Simulation summary

With HSE06 ΔSCF on r²SCAN+rVV10 geometries, we obtain for a C atom (bonded to 3 C and Al; one of 3 alike) of intact adsorbed Al(tBu)3 on α-cristobalite SiO2(101) with 4.9 single silanols per nm² (coverage 0.61 per nm²) (remark: its lab check passed, but had no case like this) a C 1s core-level binding energy (CLBE, from the surface's pre-adsorption vacuum level, aligned to one measured peak) of 288.64 eV.

Calculations on the carbon–strontium complex (C_O–Sr_Hf) in o-hafnium oxide (space group Pca21) (lowest-energy configuration for each charge state) with DFT-HSE06 (remark: the supercell may bias an open shell's anisotropy; not checked against measurements) yield a lowest eigenvalue of the elastic dipole tensor in charge state -1, with the Fermi level at the VBM (positive for lattice expansion) of 16.3 eV, an intermediate principal value of the elastic dipole tensor (positive = expansive) for charge state -1, Fermi level at the VBM of 23.7 eV and a largest principal elastic dipole component, q = -1, Fermi level referenced to and set at the VBM (positive sign for lattice dilation) of 29.7 eV.